## MoCoB [P-62m]
MACE-MPA-0 (machine-learned potential) results
shear modulus (VRH average): 134.1 GPa
Young's modulus E in the Hill approximation: 355.3 GPa
elastic stiffness c11: 495.4 GPa
elastic stiffness c12: 215.0 GPa
elastic stiffness c13: 296.4 GPa
elastic stiffness c33: 431.3 GPa